Simulation summary

| crystal | theory | remark | log10(k_1/s⁻¹), forward step, T = 200 °C | log10(k_1/s⁻¹), forward step, T = 300 °C | log10(k_1/s⁻¹), forward step, T = 400 °C | log₁₀(k_−1/s⁻¹), reverse step, per site with θ = 1 for each reacting adsorbate, T = 300 °C |
|---|---|---|---|---|---|---|
| SiH3SiH(ads) → SiH3(ads) + SiH(ads) on mixed-terminated (Ni/Si) NiSi(111) | harmonic transition-state theory on r2SCAN+rVV10//rev-vdW-DF2 | the same calculation in rev-vdW-DF2 missed its lab check on barriers; the surface itself rearranges | 11.1 | 11.3 | 11.5 | 0.3 |